First-principles data

Within PBEsol on r2SCAN geometries, an extra Ge atom in amorphous TiN (relaxed from the largest voids, mean over sites) (remark: the same calculation in r2SCAN missed its lab check; a learned potential made the glass; other atoms move most in some hops; the glass settled further at some sites; single hops understate the barrier to diffusion) is found to have a lowest single-hop migration barrier of 1.14 eV and an insertion energy at the transition state of the easiest hop, with respect to bulk Ge of 1.97 eV. Within ωB97M-V/SMD//B3LYP-D4, the first transition state in the aqueous oxidation of the Ga-P bond of GaCl2(H2O)-PH2 (a cluster model of GaP) by Br2 (3 further explicit waters, etchant at 1 mol/L, multistep oxidation; at this point: P-Br forms and Br-Br breaks) is found to have a Ga–P(leaving group) Wiberg bond index of 0.88, an IAO-derived charge of the gallium center of 0.78 e and an intrinsic atomic orbital (IAO) charge of the departing phosphorus of -0.14 e. tetragonal (P42/nmc) HfO2 with Ce on 6.25% of the cation sites (clamped to the polar phase's (111) plane at +3% biaxial strain, in its own lowest orientation, one quasi-random Hf30Ce2O64 cell) was studied in DFT (LDA) (remark: the same calculation in r2SCAN+rVV10 missed its lab check; the tetragonal cell is distorted, and is tetragonal only on average), where its ΔE vs. polar Pca21 film equals -2.1 meV per formula unit. Within r2SCAN+rVV10, the reaction N-Hf(NH2)2(NEtMe)* + NH3 → N-Hf(NH2)3* + HNEtMe (co-reactant's ligand exchange; following N-H* + Hf(NEtMe)4 → N-Hf(NEtMe)3* + HNEtMe and then N-Hf(NEtMe)3* + NH3 → N-Hf(NH2)(NEtMe)2* + HNEtMe and then N-Hf(NH2)(NEtMe)2* + NH3 → N-Hf(NH2)2(NEtMe)* + HNEtMe; the grafted Hf is bonded to one NH and one NH2 of the surface) on NH2/NH-terminated β-Si3N4(0001) (6.0 NH2 nm⁻², 6.0 NH nm⁻²) (periodic surface cell, 1.50 nm²) (remark: not checked against measurements) is found to have an adsorption energy before reaction, E(adsorbed) − E(separated) of -0.59 eV, an E_rxn (separated products vs. separated reactants) of 0.27 eV, a reaction energy at the most stable site found, from separated reactants to separated products of 0.18 eV, a pre-desorption reaction energy, from separated reactants to adsorbed products of -0.17 eV and a desorption energy of the gas-phase product of 0.44 eV. The reaction [C4H12NSi]* + Mo(NMe2)4 → NMe2* + [C4H12NSi]Mo(NMe2)3* (Mo(NMe2)4 = tetrakis(dimethylamido)molybdenum) at a full inhibitor layer of bis(dimethylamino)dimethylsilane (bound by SiMe2(NMe2)2 → SiC4H12N* + C2H6N*; 1.3 per nm²) on bare tungsten(110) (simulation cell cross-section 1.48 nm²) was studied in rev-vdW-DF2//r2SCAN+rVV10 (remark: not checked against measurements; from a constrained structure, not a true saddle), where its E_TS − E(separated reactants) equals 3.30 eV and its activation energy E_a referenced to the adsorbed state equals 3.87 eV. Within HSE06 on r2SCAN geometries, a Zn atom (bonded to 4 O at 1.88 to 2.02 Å) in a-In–Ga–Zn–O with cation ratio In:Ga:Zn = 1:3:6 (defect-free quenched configuration #3) (remark: such values missed their lab check; a learned potential made the glass; the sign means little, as η is near 1) is found to have a ⁶⁷Zn quadrupolar coupling constant C_Q of 20.9 MHz. the gas-phase dissociative ionization e⁻ + Zn(SMe) → Zn⁺ + SMe + 2 e⁻ was studied in r2SCAN-D4//ωB97X-D3(BJ) (remark: not checked against measurements), where its E_th (thermochemical, 0 K) equals 10.53 eV. Within ωB97M-V//ωB97X-D3(BJ), the gas-phase dissociative electron attachment e⁻ + ZrCl3(NEt2) → ZrCl3⁻ + NEt2 (remark: not checked against measurements; a ground state's spin is unsure) is found to have an E_th (thermochemical, 0 K) of 2.42 eV.